Calculated properties

harmonic transition-state theory on r2SCAN+rVV10//rev-vdW-DF2 predicts that the decomposition of surface-bound MoF6 to surface-bound MoF5 and F on Mo(110) with 5.3 coadsorbed NH per nm² (1.12 nm² surface supercell) (remark: the same calculation in rev-vdW-DF2 missed its lab check on clean surfaces' barriers; the layer rearranges into a higher form than its reference, and a lower one may exist; DFT didn't follow the whole path; the saddle is mainly another motion than the bond's breaking; may be too fast, as any rise to the separated fragments isn't counted) has a log10 of the forward rate constant in s⁻¹ (200 °C) of 12.1, a log10 of the forward rate constant in s⁻¹ (300 °C) of 12.2 and a log10 of the forward rate constant in s⁻¹ (400 °C) of 12.2.
harmonic transition-state theory on r2SCAN+rVV10//rev-vdW-DF2 gives Ru(C2H4)Cl(CO)3(ads) → RuCl(CO)3(ads) + C2H4(ads) on Ru(0001) (remark: the same calculation in rev-vdW-DF2 missed its lab check on barriers; a ligand is bound by another atom than usual; only an estimate, as no saddle converged) a log10 of the forward rate constant in s⁻¹ (200 °C) of 4.5, a log10 of the forward rate constant in s⁻¹ (300 °C) of 6.2 and a log10 of the forward rate constant in s⁻¹ (400 °C) of 7.5.